Calculated properties

According to r2SCAN meta-GGA, a Zn atom (neighbours O at 1.90, 2.01 and 2.06 Å; nearest metal Ga at 2.78 Å; 1.9 Å from the defect) at an O vacancy (charge +1; the missing O was bonded to 1 In and 3 Zn; nearest metals In at 1.6 Å, Zn at 1.9 Å, Zn at 2.3 Å, Zn at 2.4 Å and Ga at 3.6 Å) in amorphous InGaZnO4 (cooled at 270 K/ps) (remark: a learned potential made the glass; this form is never the stable one in HSE06) has an integrated s spin density within the atom's PAW sphere of 0.031 electrons, a p component of the local spin magnetization in the PAW sphere of 0.034 electrons and a local d spin magnetization in the PAW sphere of 0.007 electrons.
At the DFT (PBEsol) level, a single Cu adatom on Ta(110) with Al in a quarter of its top layer (remark: the same calculation in r2SCAN+rVV10 missed its lab check on metal adatoms; the added element's arrangement is assumed) shows a ΔE_ads from the free atom (negative = exothermic) of -3.893 eV.